Formula & Space group & System & Theory & Remark & Result \\
\hline
ZnTe (zinc telluride) & - & interstitial Na, in the growth that favours it most, with chemical potentials relative to the elements of -1.13 eV for Na & r2SCAN+rVV10 with HSE06 band edges + a hydrogenic model with r2SCAN's band mass & a lower state may be missing; not checked against measurements & defect formation energy ΔH$_{D}$,q (q = 0, E$_{F}$ = E$_{V}$) 2.10 eV \\
YAG (yttrium aluminum garnet) & - & W on the Al site, on the 16a site with 6 O neighbours at a mean 1.92 Å, in the growth that favours it most, with chemical potentials relative to the elements of 0 eV for W and -3.39 eV for Al & r2SCAN with HSE06 band edges & not checked against measurements & defect formation energy ΔH$_{D}$,q (q = +2, E$_{F}$ = E$_{V}$) -5.47 eV; defect formation energy ΔH$_{D}$,q (q = +1, E$_{F}$ = E$_{V}$) -2.04 eV; defect formation energy ΔH$_{D}$,q (q = 0, E$_{F}$ = E$_{V}$) 2.31 eV; defect formation energy ΔH$_{D}$,q (q = -1, E$_{F}$ = E$_{V}$) 8.28 eV; defect formation energy with E$_{F}$ halfway between the VBM and CBM 0.78 eV \\
2H-molybdenum(IV) sulfide & - & Sb on the S site, in the growth that favours it most, with chemical potentials relative to the elements of -0.04 eV for Sb and -1.44 eV for S & r2SCAN+rVV10 with HSE06 band edges + a hydrogenic model with r2SCAN's band mass & not converged with the cell's size; not checked against measurements & defect formation energy ΔH$_{D}$,q (q = 0, E$_{F}$ = E$_{V}$) 1.32 eV \\
B-tantalum(V) oxide & C2/c & Si on the O site, on the 4e site with 2 Ta neighbours at a mean 1.91 Å, with the pure elements as reservoirs & DFT-HSE06 & not checked against measurements & defect formation energy ΔH$_{D}$,q (q = -2, E$_{F}$ = E$_{V}$) 16.87 eV \\
cuprite dicopper oxide & - & interstitial Cl, in the growth that favours it most, with chemical potentials relative to the elements of -1.21 eV for Cl & r2SCAN with HSE06 band edges & a lower state may be missing; not checked against measurements & defect formation energy ΔH$_{D}$,q (q = 0, E$_{F}$ = E$_{V}$) 1.89 eV; defect formation energy ΔH$_{D}$,q (q = -1, E$_{F}$ = E$_{V}$) 3.14 eV; defect formation energy with E$_{F}$ halfway between the VBM and CBM 1.89 eV \\
β-molybdenum disilicide & - & Br on the Si site, in the growth that favours it most, with chemical potentials relative to the elements of -1.08 eV for Br and -0.49 eV for Si & r2SCAN with HSE06 band edges & an unsure finite-size correction; the defect may not keep this charge in a larger cell; not checked against measurements & defect formation energy ΔH$_{D}$,q (q = +3, E$_{F}$ = E$_{V}$) 6.79 eV; defect formation energy ΔH$_{D}$,q (q = +2, E$_{F}$ = E$_{V}$) 6.51 eV \\
zinc-blende GaP & F-43m & interstitial Zn, in the growth that favours it most, with chemical potentials relative to the elements of 0 eV for Zn & r2SCAN with HSE06 band edges & a lower state may be missing; not checked against measurements & defect formation energy ΔH$_{D}$,q (q = +2, E$_{F}$ = E$_{V}$) 0.72 eV; defect formation energy ΔH$_{D}$,q (q = -2, E$_{F}$ = E$_{V}$) 8.23 eV \\
2H-MoTe2 & P63/mmc & Ge on Te's site, in the growth that favours it most, with chemical potentials relative to the elements of 0 eV for Ge and -0.19 eV for Te & r2SCAN+rVV10 with HSE06 band edges & not checked against measurements & defect formation energy ΔH$_{D}$,q (q = 0, E$_{F}$ = E$_{V}$) 1.47 eV; defect formation energy with E$_{F}$ halfway between the VBM and CBM 1.47 eV \\
α-bismuth(III) telluride & - & Cu on the Bi site, in the growth that favours it most, with chemical potentials relative to the elements of -0.14 eV for Cu and -0.67 eV for Bi & r2SCAN+rVV10 with HSE06 band edges & not checked against measurements & defect formation energy ΔH$_{D}$,q (q = -2, E$_{F}$ = E$_{V}$) 1.41 eV; defect formation energy ΔH$_{D}$,q (q = -4, E$_{F}$ = E$_{V}$) 3.92 eV; defect formation energy with E$_{F}$ halfway between the VBM and CBM 0.57 eV \\
AlN (aluminum nitride) & - & W on the Al site, with the pure elements as reservoirs & DFT-HSE06 & a hybrid suits this metal reservoir poorly; not checked against measurements & defect formation energy ΔH$_{D}$,q (q = -1, E$_{F}$ = E$_{V}$) 11.23 eV; defect formation energy ΔH$_{D}$,q (q = -2, E$_{F}$ = E$_{V}$) 16.34 eV \\
ScAl$_{7}$N$_{8}$ & Cm & Cr on the Al site, an ordered alloy, on the 2a site with 4 N neighbours at a mean 1.91 Å, in the growth that favours it most, with chemical potentials relative to the elements of 0 eV for Cr and -1.46 eV for Al & r2SCAN with HSE06 band edges & the host itself is unstable; the chemical potentials are unsure; not checked against measurements & defect formation energy ΔH$_{D}$,q (q = +2, E$_{F}$ = E$_{V}$) -2.29 eV; defect formation energy ΔH$_{D}$,q (q = +1, E$_{F}$ = E$_{V}$) -1.28 eV; defect formation energy ΔH$_{D}$,q (q = 0, E$_{F}$ = E$_{V}$) 1.48 eV; defect formation energy ΔH$_{D}$,q (q = -1, E$_{F}$ = E$_{V}$) 5.14 eV; defect formation energy ΔH$_{D}$,q (q = -2, E$_{F}$ = E$_{V}$) 9.86 eV; defect formation energy with E$_{F}$ halfway between the VBM and CBM 1.39 eV \\
trigonal yttrium oxyfluoride & - & interstitial Si, in the growth that favours it most, with chemical potentials relative to the elements of 0 eV for Si & r2SCAN with HSE06 band edges & a lower state may be missing; not checked against measurements & defect formation energy ΔH$_{D}$,q (q = +2, E$_{F}$ = E$_{V}$) -2.49 eV; defect formation energy ΔH$_{D}$,q (q = +1, E$_{F}$ = E$_{V}$) 2.29 eV; defect formation energy ΔH$_{D}$,q (q = 0, E$_{F}$ = E$_{V}$) 7.06 eV; defect formation energy ΔH$_{D}$,q (q = -1, E$_{F}$ = E$_{V}$) 12.29 eV; defect formation energy ΔH$_{D}$,q (q = -2, E$_{F}$ = E$_{V}$) 17.04 eV \\
InN (indium(III) nitride) & - & interstitial Na, with chemical potentials relative to the elements of -0.84 eV for Na & r2SCAN with HSE06 band edges + a hydrogenic model with r2SCAN's band mass & an unsure finite-size correction; a lower state may be missing; not checked against measurements & defect formation energy ΔH$_{D}$,q (q = 0, E$_{F}$ = E$_{V}$) 1.30 eV \\
HfO$_{2}$ (hafnium dioxide) & Pca2$_{1}$ & Pd on the Hf site, in the growth that favours it most, with chemical potentials relative to the elements of -0.08 eV for Pd and -9.15 eV for Hf & r2SCAN with HSE06 band edges & not checked against measurements & defect formation energy ΔH$_{D}$,q (q = -4, E$_{F}$ = E$_{V}$) 15.29 eV; defect formation energy with E$_{F}$ halfway between the VBM and CBM 1.03 eV \\
ZnInGaO$_{4}$ (indium gallium zinc oxide) & R3m & interstitial Cr, in the growth that favours it most, with chemical potentials relative to the elements of -1.77 eV for Cr & r2SCAN with HSE06 band edges & a lower state may be missing; an unsure finite-size correction; the guest may have taken a host atom's site; not checked against measurements & defect formation energy ΔH$_{D}$,q (q = +5, E$_{F}$ = E$_{V}$) -5.64 eV; defect formation energy ΔH$_{D}$,q (q = +4, E$_{F}$ = E$_{V}$) -5.39 eV \\
AlAs (aluminum arsenide) & - & Au on the Al site, in the growth that favours it most, with chemical potentials relative to the elements of 0 eV for Au and -1.17 eV for Al & r2SCAN with HSE06 band edges & the defect may not keep this charge in a larger cell; not checked against measurements & defect formation energy ΔH$_{D}$,q (q = +2, E$_{F}$ = E$_{V}$) 1.89 eV \\
HfSiO4 & I41/amd & Ga on Si's site, in the growth that favours it most, with chemical potentials relative to the elements of -3.57 eV for Ga and -7.1 eV for Si & r2SCAN with HSE06 band edges + a polaron self-interaction correction & not checked against measurements & defect formation energy ΔH$_{D}$,q (q = 0, E$_{F}$ = E$_{V}$) 2.56 eV \\
alpha-stannous oxide & - & F on the O site, in the growth that favours it most, with chemical potentials relative to the elements of -3.67 eV for F and -2.93 eV for O & r2SCAN+rVV10 with HSE06 band edges & an unsure finite-size correction; not checked against measurements & defect formation energy ΔH$_{D}$,q (q = +1, E$_{F}$ = E$_{V}$) 0.28 eV; defect formation energy with E$_{F}$ halfway between the VBM and CBM 0.42 eV \\
4H-silicon carbide & - & La on the C site, on the 2b site with 4 Si neighbours at a mean 1.88 Å, with the pure elements as reservoirs & DFT-HSE06 & an unsure finite-size correction; a hybrid suits this metal reservoir poorly; not checked against measurements & defect formation energy ΔH$_{D}$,q (q = +5, E$_{F}$ = E$_{V}$) 7.13 eV \\
ZrO2 & P42/nmc & P on O's site, with the pure elements as reservoirs & DFT-HSE06 & not checked against measurements & defect formation energy ΔH$_{D}$,q (q = +1, E$_{F}$ = E$_{V}$) 4.34 eV; defect formation energy ΔH$_{D}$,q (q = -1, E$_{F}$ = E$_{V}$) 11.87 eV \\
CaF$_{2}$ (calcium fluoride) & Fm-3m & Si on the F site, with the pure elements as reservoirs & DFT-HSE06 & an unsure finite-size correction; not checked against measurements & defect formation energy ΔH$_{D}$,q (q = +5, E$_{F}$ = E$_{V}$) -14.61 eV \\
orthorhombic tantalum(V) nitride & - & Ge on the Ta site, on the 8f site with 6 N neighbours at a mean 2.09 Å, with chemical potentials relative to the elements of 0 eV for Ge and -1.68 eV for Ta & r2SCAN with HSE06 band edges & not checked against measurements & defect formation energy ΔH$_{D}$,q (q = +3, E$_{F}$ = E$_{V}$) 1.19 eV; defect formation energy ΔH$_{D}$,q (q = +2, E$_{F}$ = E$_{V}$) 1.95 eV; defect formation energy ΔH$_{D}$,q (q = -1, E$_{F}$ = E$_{V}$) 4.57 eV; defect formation energy with E$_{F}$ halfway between the VBM and CBM 3.43 eV \\
tetragonal barium titanium oxide & P4mm & Co on the Ti site, in the growth that favours it most, with chemical potentials relative to the elements of -1.57 eV for Co and -8.32 eV for Ti & r2SCAN with HSE06 band edges & the perfect host is probably unstable at 0 K; not checked against measurements & defect formation energy ΔH$_{D}$,q (q = +3, E$_{F}$ = E$_{V}$) -0.64 eV; defect formation energy ΔH$_{D}$,q (q = +2, E$_{F}$ = E$_{V}$) -0.37 eV; defect formation energy ΔH$_{D}$,q (q = +1, E$_{F}$ = E$_{V}$) 0.28 eV; defect formation energy ΔH$_{D}$,q (q = 0, E$_{F}$ = E$_{V}$) 1.25 eV; defect formation energy ΔH$_{D}$,q (q = -1, E$_{F}$ = E$_{V}$) 2.25 eV; defect formation energy ΔH$_{D}$,q (q = -2, E$_{F}$ = E$_{V}$) 3.89 eV \\
ζ-niobia & - & interstitial Cu, in the growth that favours it most, with chemical potentials relative to the elements of 0 eV for Cu & r2SCAN with HSE06 band edges & a lower state may be missing; not checked against measurements & defect formation energy ΔH$_{D}$,q (q = +4, E$_{F}$ = E$_{V}$) -6.60 eV; defect formation energy ΔH$_{D}$,q (q = +3, E$_{F}$ = E$_{V}$) -6.07 eV; defect formation energy ΔH$_{D}$,q (q = +2, E$_{F}$ = E$_{V}$) -4.56 eV; defect formation energy ΔH$_{D}$,q (q = +1, E$_{F}$ = E$_{V}$) -2.13 eV; defect formation energy with E$_{F}$ halfway between the VBM and CBM -0.50 eV \\